Simulation summary

Compound	Symmetry	Case	Method	Surface energy [J m⁻²]
BeTiB	P-6m2	(11-20) surface, 8.2 Å film	PBE	3.31